Calculations on NiAs-type MoN (P6$_3$/mmc, no. 194) (ε$_{biax}$ = +4.5% in the (0001) plane, all other strains zero) with SevenNet-0 (machine-learned potential) yield a strain energy per atom of 84.19 meV per atom and an average in-plane stress (σ$_{xx}$ + σ$_{yy}$)/2 (tensile > 0) of 26.54 GPa.
With revPBE+D3(BJ), we obtain for trigonal In$_2$AlSb$_3$ (P3m1, no. 156) a mean atomic volume of 32.5 A^3/atom.
Calculations on an atomically thin sheet of MoS$_2$ with HSE06@PBE yield a calculated band gap E$_g$ of 2.16 eV.
With PBEsol, we obtain for tetragonal BaPbHf$_2$O$_6$ (P4/mmm, no. 123) (+1.5% biaxial strain parallel to (110)) (remark: doubtful) a m$_h$* (harmonic average over directions) of 1.512 m_0.
With PW91, we obtain for rhombohedral NiAl (R$\bar{3}$m, no. 166) (in the NiPt lattice) an average DOS within approximately ±0.2 eV of the Fermi level of 0.758 states/eV per atom and a mean magnitude of the group velocity on the Fermi surface of 3.945 10⁵ m/s.
With r²SCAN+rVV10, we obtain for tetragonal SnO (+1% biaxial strain parallel to (001)) (remark: without LO-TO splitting) a highest-frequency Γ mode without LO–TO splitting of 461 1/cm.
Calculations on orthorhombic BaPbTi$_2$O$_6$ (Pmm2, no. 25) (ε$_{biax}$ = +1.6% in the (010) plane, all other strains zero) with PBEsol yield a calculated band gap E$_g$ of 2.01 eV.
Calculations on rhombohedral KBiO$_2$ (R$\bar{3}$m, no. 166) with PBE yield a ΔH$_f$ of -1.29 eV atom⁻¹.
With MACE-MPA-0 (machine-learned potential), we obtain for orthorhombic Li$_4$Cu$_4$PAs$_3$ (Amm2, no. 38) (remark: without LO-TO splitting) a highest-frequency Γ mode without LO–TO splitting of 307 1/cm.
With PBE+U, we obtain for tetragonal Sr2RuCrO6 (#87) a length of lattice vector a of 5.579 Å and a c of 7.909 Å.
Calculations on monoclinic TeSe (C2, no. 5) (C2 site ordering, fraction of unlike pairs = 100%) with PBEsol yield a length of lattice vector a of 13.28 Å, a lattice parameter b of 4.159 Å, a c of 7.232 Å, a density ρ of 6.140 g/cm3, an average distance from each atom to its closest neighbor of 2.669 Å and a conventional unit cell angle β of 123.0 degrees.
Calculations on trigonal Cu$_2$GaAlO$_4$ (P$\bar{3}$m1, no. 164) (+3% biaxial strain parallel to (0001)) with PBEsol yield a calculated smallest valence-to-conduction band gap at the same k-point of 1.823 eV.
Calculations on monoclinic MnGaSe$_2$I (P2/m, no. 10) with PBEsol (remark: not the ground state) yield a total magnetic moment per atom of 0.92 μ_B/atom.
Calculations on rutile SnO$_2$ with MS2 yield a lowest zone-centre optic mode frequency (negative when imaginary) of 109.6 1/cm.
With WC, we obtain for Mg3HgF8 (C2/m) a mean atomic volume of 12.4 A^3/atom.
With PBE+rVV10L, we obtain for trigonal YAlInN$_3$ (P3m1, no. 156) a mean atomic volume of 12.0 A^3/atom.